{"formula": "1T-MnTe2", "xc": "HSE06+D3", "calculated band-gap energy [eV]": 0.00}
{"formula": "Ti3MoN5", "sg": "No. 11", "case": "non-spin-polarized", "xc": "r2SCAN", "calculated band-gap energy [eV]": 0.00}